Simulation summary

We ran HSE06 on r2SCAN geometries on an O atom (bonded to 1 Ga and 2 Zn; 3.84 Å from the defect) at an O vacancy holding two H (charge +2; as one H on metal and a hydroxyl; the missing O was bonded to 2 In and 1 Zn; nearest metals In at 2.1 Å, In at 2.1 Å, Zn at 2.6 Å, Zn at 3.6 Å and Zn at 3.6 Å) in amorphous InGaZnO4 of low density (5.53 g/cm³) (remark: such values missed their lab check; a learned potential made the glass) and found that its ¹⁷O quadrupole coupling constant (C_Q) is 4.68 MHz.